Calculated properties

Experimentally, unstrained CuNbO3 (phase not stated) has a band gap of 2.0 eV (approximate). PBE0 gives CuNbO3 in P21/c (+1.6% biaxial strain in the (100) plane) a calculated E_gap of 2.57 eV. r²SCAN predicts that KBrF6 in R-3m has a K_0 of 23 GPa.